With r2SCAN+rVV10//rev-vdW-DF2, we obtain for *SiHF → *SiH + *F on the Co/Si-terminated CoSi₂(110) facet (remark: the same calculation in rev-vdW-DF2 missed its lab check) an Ea from the adsorbed reactant of 0.71 eV. With rev-vdW-DF2, we obtain for the reaction Ni(iPr-amd)2* → Ni(iPr-amd)* + iPr-amd* on Al/Ni-terminated NiAl(110) (iPr-amd: N,N'-diisopropylacetamidinate) (remark: this method missed its lab check) an Ea from the adsorbed reactant of 0.21 eV and an ETS − E(gas-phase reactant) of -1.86 eV. With r2SCAN+rVV10//rev-vdW-DF2, we obtain for CH₂N* → HCN* + H* on Al/Cu-terminated η2-CuAl(001) (axes b < c < a) (remark: the same calculation in rev-vdW-DF2 missed its lab check) an Ea from the adsorbed reactant of 1.42 eV. With rev-vdW-DF2, we obtain for the reaction CH3CH(CH3)C(CH3)CH3* → CH3C(CH3)C(CH3)CH3* + H* on Al/Ru-terminated RuAl(110) (remark: this method missed its lab check) an Ea from the adsorbed reactant of 0.01 eV. With rev-vdW-DF2, we obtain for the reaction TaH(NH3)Cp2* → Ta(NH3)Cp2* + H* on N-terminated ε-TaN(10-11) (remark: this method missed its lab check; an adsorbate's ring lies on the surface, and has nearly left its metal; the barrier may be far too high, as the path may not begin at the reactant's lowest pose) an Ea from the adsorbed reactant of 0.67 eV. Calculations on the surface step Al(C₂H₅)₃Br* → Al(C₂H₅)₂Br* + C₂H₅* on Al-terminated ZrAl₃(110) with the D0₂₃ structure with rev-vdW-DF2 (remark: this method missed its lab check) yield an Ea from the adsorbed reactant of 0.32 eV. Calculations on the reaction SiH3CH3* → CH3* + SiH3* on Co/Si-terminated CoSi(100) precovered with 6.8 CH3 per nm² (1.17 nm² cell) with rev-vdW-DF2 (remark: this method missed its lab check on clean surfaces' barriers; the layer rearranges into a higher form than its reference, and a lower one may exist) yield an Ea from the adsorbed reactant of 1.38 eV, a reverse reaction barrier with respect to separately adsorbed products of 0.88 eV and an ETS − E(gas-phase reactant) of 0.94 eV. With rev-vdW-DF2, we obtain for the reaction Ir(MeCp)(cod)* → Ir(cod)* + (MeCp)* on Ir(211) precovered with 7.7 O per nm² (1.82 nm² cell, cod: 1,5-cyclooctadiene) (remark: this method missed its lab check on clean surfaces' barriers; an adsorbed state may be short-lived) an Ea from the adsorbed reactant of 0.25 eV. With RPBE//rev-vdW-DF2, we obtain for the dissociation of adsorbed CH₃OH into adsorbed CH₂OH and H on Mo(321) with 2.4 preadsorbed Cp ligands per nm² (1.67 nm² cell) (remark: the layer has a lower arrangement that the search missed; the reactant is unbound in this method, so this means little) an Ea from the adsorbed reactant of 1.15 eV. With r2SCAN+rVV10//rev-vdW-DF2, we obtain for breakdown of RuCl₂(CO)₃* into RuCl₂(CO)₂* and CO* on an Ru(0001) surface carrying a preadsorbed Zn layer of 15.7 atoms per nm² (1.02 nm² cell) (remark: the same calculation in rev-vdW-DF2 missed its lab check on clean surfaces' barriers; it may split as it lands) an Ea from the adsorbed reactant of 1.09 eV. With RPBE//rev-vdW-DF2, we obtain for CH₃CHCH* → CH₃CCH* + H* on the Ni/Si-terminated NiSi(010) surface (lattice parameters b < a < c) an Ea from the adsorbed reactant of 0.72 eV. With optB88-vdW//rev-vdW-DF2, we obtain for the reaction Hf(NH2)CpCl2* → HfCpCl2* + NH2* on Hf/N-terminated HfN(100) (remark: the same calculation in rev-vdW-DF2 missed its lab check) an Ea from the adsorbed reactant of 0.86 eV. With r2SCAN+rVV10//rev-vdW-DF2, we obtain for the reaction MoH2(Cp)* → MoH(Cp)* + H* on Si-terminated Mo5Si3(110) (remark: the same calculation in rev-vdW-DF2 missed its lab check) an Ea from the adsorbed reactant of 0.03 eV. With RPBE//rev-vdW-DF2, we obtain for SiH₂Cl₂* → SiH₂Cl* + Cl* on the Ni-terminated δ-Ni₂Si(100) surface (b < a < c setting) with 13.4 Si/nm² preadsorbed (1.05 nm² cell) (remark: the surface itself rearranges; the reactant is unbound in this method, so this means little) an Ea from the adsorbed reactant of 0.44 eV. Calculations on the reaction Rh(C2H4)2(Cp)* → Rh(C2H4)2* + (Cp)* on Rh(211) precovered with 7.3 CO per nm² (1.78 nm² cell) with rev-vdW-DF2 (remark: this method missed its lab check on clean surfaces' barriers; an adsorbate's ring lies on the surface, and has nearly left its metal; an adsorbed state may be short-lived; only an estimate, as no saddle converged; the top lies below the separated reactants or products) yield an Ea from the adsorbed reactant of -0.09 eV. With RPBE//rev-vdW-DF2, we obtain for Al(CH₃)₂Cl₂* → Al(CH₃)₂Cl* + Cl* on Al/Cu-terminated θ-CuAl₂(101) an Ea from the adsorbed reactant of 0.30 eV.